First-principles data

Crystal & System & Theory & Remark & Quadrupole coupling C_Q of ⁶⁷Zn [MHz] & Field-gradient asymmetry η \\
\hline
InGaZnO$_4$ (amorphous) & Zn atom (bonded to 4 O; 3.45 Å from the defect) at an O vacancy (charge 0; the missing O was bonded to 2 In and 2 Zn; nearest metals In at 1.7 Å, Zn at 1.8 Å, In at 2.4 Å, Ga at 3.0 Å and Zn at 3.5 Å) & r2SCAN meta-GGA & such values missed their lab check; a learned potential made the glass; includes a lasting rearrangement of the glass & 36.0 & 0.60 \\